First-principles data

According to r2SCAN+U, MnSb2O6Se [C2/c] has a formation enthalpy of -1.3 eV atom⁻¹.